At the r²SCAN+D3(BJ) level, phosphorus replacing tellurium (PTe) in trigonal Ti3S5Te [P3m1] (substituted fraction x = 1/4) shows a D(E) averaged from about 0.4 eV below to about 0.4 eV above E_F of 0.267 states/eV per atom. At the r²SCAN level, silver replacing rhodium (AgRh) (site 2 of 2) in tetragonal Ir5Rh3 [P4/mmm] (Ag doping level: 8.33%) shows a D(E) averaged from about 0.4 eV below to about 0.4 eV above E_F of 1.073 states/eV per atom.